[HSE06 without spin-orbit coupling, averaged at 300 K, over all directions] rock-salt germanium telluride, carriers: holes: average hole effective mass (HSE06, no SOC) = 0.04 m_0